{"compound": "Ba-substituted m-phase Hf₀.₅Zr₀.₅O₂ (P21/c) with a Ba cation fraction of 3.12% and a compensating O-vacancy fraction of 1.56%", "system": "clamped to the polar phase's (001) plane at -3% biaxial strain, in its own lowest orientation, one quasi-random Zr16Hf15BaO63 cell", "method": "LDA", "remark": "not checked against measurements", "maximum pseudocubic lattice parameter [Å]": 5.356}